amorphous indium-gallium oxide (2:1 In:Ga), 10 non-hydroxyl O atoms (those within 4 Å of the defect) at interstitial H (charge -1; as a hydroxyl; nearest metals Ga at 2.4 Å, In at 2.4 Å, Ga at 2.4 Å, In at 2.7 Å and Ga at 2.7 Å); r2SCAN meta-GGA (remark: not checked against measurements; a learned potential made the glass; the structure isn't a minimum in HSE06; metals trap two of the electrons, and in HSE06 such forms are almost never as stable as charge +1; without the cell's charged background, about 0.2 eV higher per unit of positive charge); average O 1s XPS binding-energy shift (initial-state approximation, referenced to the same atoms without the defect) -0.13 eV
amorphous In-Ga-Zn-O (In:Ga:Zn = 1:3:6), 84 O atoms, quenched structure 1, no defects; r2SCAN meta-GGA (remark: not checked against measurements; a learned potential made the glass); average initial-state O 1s binding energy shift of the 8 atoms coordinated by 1 In, 1 Ga and 2 Zn relative to the overall O average 0.20 eV; mean O 1s core-level binding-energy shift in the initial-state approximation for the 6 sites coordinated by 1 In and 3 Zn, referenced to the mean of all O sites 0.16 eV; mean O 1s core-level binding-energy shift in the initial-state approximation for the 4 sites bonded to 3 Zn, with respect to the mean of all O sites -0.76 eV; mean O 1s core-level binding-energy shift in the initial-state approximation for the 5 sites bonded to 4 Zn, with respect to the mean of all O sites -0.14 eV
Al₀.₂₅Ga₀.₇₅N(0001)–Al₂O₃ interface structure, model's 58 O atoms bonded to three Al in the amorphous Al2O3 in a stack; PBEsol on HSE06 geometries (remark: atoms' shifts narrowly missed their lab check; one small model of the interface; the glass has partly ordered); mean O 1s chemical shift (initial state) from the average binding energy in the bulk-like region of the amorphous Al₂O₃ 0.16 eV; lowest initial-state shift ΔE_B of the O 1s level relative to its mean in the interior of the amorphous Al₂O₃ -0.69 eV; maximum initial-state O 1s XPS chemical shift, measured from the mean peak position inside the amorphous Al₂O₃ 0.91 eV
amorphous In-Ga-Zn-O (In:Ga:Zn = 2:2:1), 98 O atoms, quenched structure 7, no defects; r2SCAN meta-GGA (remark: not checked against measurements; a learned potential made the glass); mean O 1s core-level binding-energy shift in the initial-state approximation for the 4 sites coordinated by 2 In and 1 Zn, referenced to the mean of all O sites -0.10 eV; mean O 1s core-level binding-energy shift in the initial-state approximation for the 7 sites coordinated by 3 In and 1 Ga, referenced to the mean of all O sites 0.24 eV; mean O 1s core-level binding-energy shift in the initial-state approximation for the 7 sites coordinated by 3 In and 1 Zn, referenced to the mean of all O sites 0.03 eV; mean O 1s core-level binding-energy shift in the initial-state approximation for the 6 sites bonded to 4 In, with respect to the mean of all O sites 0.06 eV; mean O 1s core-level binding-energy shift in the initial-state approximation for the 13 sites coordinated by 1 In and 2 Ga, referenced to the mean of all O sites -0.05 eV; average initial-state O 1s binding energy shift of the 7 atoms coordinated by 1 In, 2 Ga and 1 Zn relative to the overall O average 0.21 eV
amorphous In-Ga-Zn-O (In:Ga:Zn = 4:1:1), 11 O atoms (those within 4 Å of the defect) at an O vacancy (charge 0; the missing O was bonded to 3 In and 1 Zn; nearest metals Zn at 1.9 Å, In at 2.0 Å, In at 2.1 Å, In at 2.3 Å and In at 3.7 Å); r2SCAN meta-GGA (remark: not checked against measurements; a learned potential made the glass; it may ionize in a larger cell); average O 1s XPS binding-energy shift (initial-state approximation, referenced to the same atoms without the defect) 0.17 eV
InGaZnO₄ (amorphous, quench rate = 3 K/ps), 9 O atoms (those within 4 Å of the defect) at interstitial H (charge -1; as H on metal; nearest metals Zn at 1.6 Å, Zn at 1.9 Å, In at 2.5 Å, Zn at 2.7 Å and In at 2.8 Å); r2SCAN meta-GGA (remark: not checked against measurements; a learned potential made the glass; usually not the lowest form at this charge; includes a lasting rearrangement of the glass; without the cell's charged background, about 0.2 eV higher per unit of positive charge); average O 1s XPS binding-energy shift (initial-state approximation, referenced to the same atoms without the defect) -0.09 eV
amorphous In-Ga-Zn-O (In:Ga:Zn = 1:1:2), 12 non-hydroxyl O atoms (those within 4 Å of the defect) at interstitial H (charge -1; as a hydroxyl; nearest metals Zn at 2.5 Å, In at 2.6 Å, Zn at 2.6 Å, Zn at 2.9 Å and Zn at 3.0 Å); r2SCAN meta-GGA (remark: not checked against measurements; a learned potential made the glass; it may ionize in a larger cell; metals trap two of the electrons, and in HSE06 such forms are almost never as stable as charge +1; includes a lasting rearrangement of the glass; without the cell's charged background, about 0.2 eV higher per unit of positive charge); average O 1s XPS binding-energy shift (initial-state approximation, referenced to the same atoms without the defect) 0.02 eV
amorphous In-Ga-Zn-O (In:Ga:Zn = 5:1:3), 11 non-hydroxyl O atoms (those within 4 Å of the defect) at interstitial H (charge -1; as a hydroxyl; nearest metals Zn at 2.4 Å, In at 2.6 Å, Zn at 2.6 Å, In at 2.7 Å and Zn at 2.9 Å); r2SCAN meta-GGA (remark: not checked against measurements; a learned potential made the glass; it may ionize in a larger cell; metals trap two of the electrons, and in HSE06 such forms are almost never as stable as charge +1; includes a lasting rearrangement of the glass; without the cell's charged background, about 0.2 eV higher per unit of positive charge); average O 1s XPS binding-energy shift (initial-state approximation, referenced to the same atoms without the defect) -0.16 eV
amorphous In-Ga-Zn oxide (In:Ga:Zn = 5:1:6), 11 O atoms (those within 4 Å of the defect) at an O vacancy (charge +2; the missing O was bonded to 4 In; nearest metals In at 1.7 Å, In at 2.1 Å, In at 2.3 Å, In at 2.5 Å and Zn at 3.2 Å); r2SCAN meta-GGA (remark: not checked against measurements; a learned potential made the glass; includes a lasting rearrangement of the glass; without the cell's charged background, about 0.2 eV higher per unit of positive charge); average O 1s XPS binding-energy shift (initial-state approximation, referenced to the same atoms without the defect) 0.25 eV
amorphous In-Ga-Zn-O (In:Ga:Zn = 3:1:2), 13 non-hydroxyl O atoms (those within 4 Å of the defect) at interstitial H (charge +1; as a hydroxyl; nearest metals In at 2.6 Å, In at 2.6 Å, In at 2.7 Å, Ga at 2.8 Å and Ga at 2.9 Å); r2SCAN meta-GGA (remark: not checked against measurements; a learned potential made the glass; without the cell's charged background, about 0.2 eV higher per unit of positive charge); average O 1s XPS binding-energy shift (initial-state approximation, referenced to the same atoms without the defect) 0.05 eV
amorphous In-Ga-Zn-O (In:Ga:Zn = 4:2:3), 12 non-hydroxyl O atoms (those within 4 Å of the defect) at interstitial H (charge +1; as a hydroxyl; nearest metals Ga at 2.3 Å, Zn at 2.4 Å, Ga at 2.8 Å, In at 3.1 Å and Zn at 3.2 Å); r2SCAN meta-GGA (remark: not checked against measurements; a learned potential made the glass; without the cell's charged background, about 0.2 eV higher per unit of positive charge); average O 1s XPS binding-energy shift (initial-state approximation, referenced to the same atoms without the defect) 0.02 eV
amorphous In-Ga oxide (In:Ga = 3:1), 15 O atoms (those within 4 Å of the defect) at an O vacancy (charge +2; the missing O was bonded to 3 In; nearest metals In at 2.3 Å, In at 2.4 Å, In at 2.5 Å, In at 2.8 Å and Ga at 3.7 Å); r2SCAN meta-GGA (remark: not checked against measurements; a learned potential made the glass; without the cell's charged background, about 0.2 eV higher per unit of positive charge); average O 1s XPS binding-energy shift (initial-state approximation, referenced to the same atoms without the defect) 0.27 eV
amorphous indium-gallium oxide (1:5 In:Ga), 13 non-hydroxyl O atoms (those within 4 Å of the defect) at interstitial H (charge -1; as a hydroxyl; nearest metals Ga at 2.6 Å, Ga at 2.6 Å, Ga at 2.7 Å, Ga at 2.8 Å and Ga at 2.8 Å); r2SCAN meta-GGA (remark: not checked against measurements; a learned potential made the glass; metals trap two of the electrons, and in HSE06 such forms are almost never as stable as charge +1; includes a lasting rearrangement of the glass; without the cell's charged background, about 0.2 eV higher per unit of positive charge); average O 1s XPS binding-energy shift (initial-state approximation, referenced to the same atoms without the defect) -0.06 eV
amorphous In-Ga-Zn-O (In:Ga:Zn = 3:1:1), 11 non-hydroxyl O atoms (those within 4 Å of the defect) at interstitial H (charge -1; as a hydroxyl; nearest metals In at 2.5 Å, In at 2.6 Å, In at 2.7 Å, Zn at 2.8 Å and In at 2.8 Å); r2SCAN meta-GGA (remark: not checked against measurements; a learned potential made the glass; metals trap two of the electrons, and in HSE06 such forms are almost never as stable as charge +1; includes a lasting rearrangement of the glass; without the cell's charged background, about 0.2 eV higher per unit of positive charge); average O 1s XPS binding-energy shift (initial-state approximation, referenced to the same atoms without the defect) -0.09 eV
amorphous In-Ga oxide (In:Ga = 1:1), 12 O atoms (those within 4 Å of the defect) at an O vacancy (charge 0; the missing O was bonded to 2 In and 1 Ga; nearest metals Ga at 1.5 Å, In at 1.7 Å, In at 2.7 Å, Ga at 3.1 Å and Ga at 3.2 Å); r2SCAN meta-GGA (remark: not checked against measurements; a learned potential made the glass); average O 1s XPS binding-energy shift (initial-state approximation, referenced to the same atoms without the defect) 0.04 eV
non-crystalline Ga₂O₃, 16 O atoms (those within 4 Å of the defect) at an O vacancy (charge +2; the missing O was bonded to 3 Ga; nearest metals Ga at 1.7 Å, Ga at 2.0 Å, Ga at 2.0 Å, Ga at 3.0 Å and Ga at 3.5 Å); r2SCAN meta-GGA (remark: not checked against measurements; a learned potential made the glass; includes a lasting rearrangement of the glass; without the cell's charged background, about 0.2 eV higher per unit of positive charge); average O 1s XPS binding-energy shift (initial-state approximation, referenced to the same atoms without the defect) 0.21 eV